Simulation summary

At the PBEsol level, AlZnSbTe (R3m) shows an elastic Debye temperature of 251.2 K. According to r2SCAN, BaAuZn2 (R-3m) (on the lattice of BaPdZn2) (remark: without LO-TO splitting) has a highest zone-center phonon of 176 cm-1. At the rVV10 level, GeAs2Te4 (R-3m) (+2.4% (0001) biaxial strain) (remark: doubtful: the gap is so narrow that the bands may be crossed or inverted) shows a computed smallest direct gap of 0.195 eV. At the optPBE-vdW level, the Mg-Rh-Ag compound Mg3RhAg2 (P4/mmm) shows a formation energy of -0.36 eV/atom. According to PET-MAD-S 1.6 (machine-learned potential), SnSc4N2S (P-6m2) has a lowest optical phonon at the zone centre (negative if imaginary) of 65.51 cm⁻¹. According to AM05, the Hf-Pd-Ni-Al compound HfPdNiAl (P63mc) has a density of states within about 0.2 eV of the Fermi level of 0.593 states/eV per atom. At the MS0 level, HgZn5S4Te2 (R3) (remark: doubtful: it includes the strain energy of another functional's geometry) shows a formation energy of -0.55 eV/atom. In the lab, SnAu (P63/mmc) shows a resistivity of 8 μΩ cm (298 K) and a resistivity of 10 μΩ cm (nickel arsenide structure, 298 K, approximate). According to PBEsol, delta-SnAu (P63/mmc) has a resistivity from phonons at 300 K (in the basal plane) of 9.821 μΩ cm, a resistivity from phonons at 300 K (along c) of 13.70 μΩ cm, an electron-phonon coupling constant λ of 0.486 and an electrons' mean free path at 300 K of 10.55 nm.